[BEEF-vdW] Cr6HoGe6 (P6/mmm): D(E) averaged from about 0.4 eV below to about 0.4 eV above E_F = 0.959 states/eV per atom, spin polarization near the Fermi level = -19.72 %, maximum local spin moment = 3.610 μB
[vdW-DF3-opt2] Cu2Au3Pd3(100) (Immm), t_film = 5.9 Å (remark: doubtful: it includes the strain energy of another functional's geometry): surface energy = 1.73 J m⁻²
[MACE-MPA-0 (machine-learned potential)] bixbyite Sc2O3, Si atom occupying an O lattice site (Si_O), substitution level 1/24: substitutional energy = 9.21 eV
[optPBE-vdW] Sc2N (P63mc), (11-20) surface, 9.6 Å film: work function φ = 3.25 eV
[PBEsol] W2CuCaO8 (P-1), neutral H interstitial defect (H_i), 36-atom supercell, elemental reference states: energy of formation = -1.02 eV
[HSE06] GaB4As5(100) (Imm2), t_film = 6.9 Å: calculated E_g = 1.17 eV
[LAK] MgFeO2 (P4/mmm): calculated E_g = 0.00 eV
[r2SCAN] ZrPtGa (P-62c): D(E) averaged from about 0.4 eV below to about 0.4 eV above E_F = 0.345 states/eV per atom
[MGGAC] Al5Mn2 (R-3m): D(E) averaged from about 0.4 eV below to about 0.4 eV above E_F = 0.366 states/eV per atom
[LDA] Cd4Si3GeP4As4 (P1) (remark: doubtful: it includes the strain energy of another functional's geometry): excess enthalpy over a mechanical mixture of Cc CdSiPAs and Cc CdGePAs = 0.441 meV atom⁻¹
[HSE06] Ti3InN (Pm-3m) (remark: doubtful): calculated maximum gap around the Fermi energy = 0.312 eV
[HSE06] Ga5PdSc3 (P-62m): heat of formation = -0.84 eV atom⁻¹